Formula & Symmetry & Functional & Area-weighted mean surface energy from the Wulff construction [J/m²] & Area fraction of the dominant facet family in the Wulff shape [%] & Equilibrium morphology flatness & Elongation of the Wulff shape & Sphericity (Wulff construction) & ΔE_f (5 nm particle) [eV per atom] \\
\hline
As2Te3 & P21/c & r²SCAN+D4 & 0.25 & 48 & 1.67 & 1.28 & 0.80 & 0.091 \\